Calculations on amorphous Hf35Lu34Zr31 oxide with r2SCAN+rVV10 (remark: a learned potential made the glass) yield a Cahill-Pohl minimum thermal conductivity at 300 K of 0.93 W/(m K), a Cahill-Pohl minimum thermal conductivity at high temperature of 1.0 W/(m K), a longitudinal speed of sound of 4.98 km/s and a transverse speed of sound of 2.64 km/s.